Simulation summary

formula, space group, system, functional, remark, quadrupole coupling eQVzz/h of ⁹¹Zr [MHz]
monoclinic ZrO2, P21/c, "interstitial H next to interstitial H, charge -1, spin 1/2, about C1 symmetry, nucleus: Zr with 7 O at 2.04 to 2.31 Å, 4.01 Å from the atom with the most spin", DD-PBE0 on HSE06 geometries, not checked against measurements; this charge is never the stable one, -27.1
HfZrO4, Pc, "Cu on Hf's site, polar orthorhombic phase, Hf and Zr in alternate (001) planes, charge +1, spin 2, about C1 symmetry, nucleus: Zr with 7 O at 2.04 to 2.30 Å, 3.62 Å from the atom with the most spin", DD-PBE0 on HSE06 geometries, "not checked against measurements; this charge is never the stable one; a lower, rearranged state exists", 20.2